First-principles data

[DFT (r2SCAN)] BaSr₂Ti₂O₇ (I4/mmm): atomic volume = 13.3 Å³ per atom
[hybrid DFT (HSE06)] LuBi(BO3)2 (P21): calculated E_g^dir = 5.31 eV